[HSE] α-Al₂O₃, F–C complex (F_O–C_O), charge 0, spin 1/2, about C1 symmetry, nucleus: Al with 4 O at 1.79 to 1.98 Å and 1 C at 1.93 Å, 1.93 Å from the atom with the most spin (remark: the isotropic part lacks core polarization): principal ²⁷Al hyperfine value (smallest in size) = 30.7 MHz, principal ²⁷Al hyperfine value (middle in size) = 31.2 MHz, principal ²⁷Al hyperfine value (largest in size) = 45.5 MHz